DFT results

interstitial H near the interface of HfO2 on Si(001), 7.9 Å into the Si from interface 2, the lower (001) face of Si against HfO2, bonded to 2 Si at charge +1, bonded to 1 Si at charge -1 by HISS (remark: one site in one model; a metastable level in HSE06; the same calculation in HSE06 missed its lab check) => transition level above valence band of Si (+1/0) 1.14 eV
normal Si–Si bond carrying an added Cl atom close to the Si(001)/Si4O5N2 interface, 1.0 Å into the Si from interface 1 by DFT-HSE06 (remark: one site in one model; a metastable level; the defect moves or rebonds away from this site; its rebonding leaves an atom further out short of a bond; this method missed its lab check) => transition level above valence band of Si (+1/0) 1.00 eV
interstitial H atom near the interface of a SiO2 layer on Si(111), 0.1 Å into the amorphous SiO2 from interface 1, bonded to 2 Si at charge +1, bonded to 1 Si at charge -1 by DFT-r2SCAN (remark: one site in one model; the same calculation in HSE06 missed its lab check) => transition level above valence band of Si (+1/-1) 0.45 eV
near-interface Si vacancy, HfO2/SiO2 on (001) Si, 1.7 Å into the Si from interface 1, the upper (001) face of Si against SiO2, at a site bonded to 4 Si by TASK (remark: one site in one model; one charge is only metastable; a nearby site is lower; a lower state of another sort isn't counted; the defect moves or rebonds away from this site; includes a wider rearrangement of the stack; the same calculation in HSE06 missed its lab check) => transition level above valence band of Si (+2/+1) -0.11 eV